DFT results

Task: estimate the r2SCAN meta-GGA result for an O atom (neighbours Ga at 1.91 Å (which has 3 O), Zn at 1.95 Å (3 O), Zn at 2.06 Å (4 O), Zn at 2.14 Å (4 O); 2.7 Å from the defect) at an O vacancy (charge +1; the missing O was bonded to 2 Ga and 3 Zn; nearest metals Ga at 1.6 Å, Zn at 2.3 Å, Zn at 2.4 Å, Ga at 2.4 Å and Zn at 2.4 Å) in low-density a-InGaZnO4 (ρ = 5.53 g/cm³) (remark: a learned potential made the glass; this form is never the stable one in HSE06).
Answer: s-like net spin within the atom's PAW radius 0.009 electrons and p-electron spin moment of the atom within its PAW sphere 0.065 electrons

Q: What does harmonic transition-state theory on optB88-vdW//rev-vdW-DF2 give for the reaction SiIN(C(CH3)(NCH3))(CH3)* → Me-amd* + SiI* on Co/Si-terminated CoSi(100) (Me-amd: N,N'-dimethylacetamidinate) (remark: the same calculation in rev-vdW-DF2 missed its lab check on barriers; close to its periodic image, so may depend on the cell's size)?
A: The log10 of the reverse rate constant in s⁻¹ at 300 °C, per site at unit coverages is 6.7.